Calculated properties

| Formula | Space group | Theory | Result |
|---|---|---|---|
| InPd2La | Fm-3m, no. 225 | GGA-PBE | crystal density 8.90 g/cc; energy relative to competing phases 82 meV/atom; cohesive energy 4.20 eV per atom; density of states at the Fermi level 0.59 per eV per atom |
| MoGa2O6 | P-31m, no. 162 | r2SCAN+rVV10 | crystal density 6.18 g/cc; cohesive energy 5.30 eV per atom |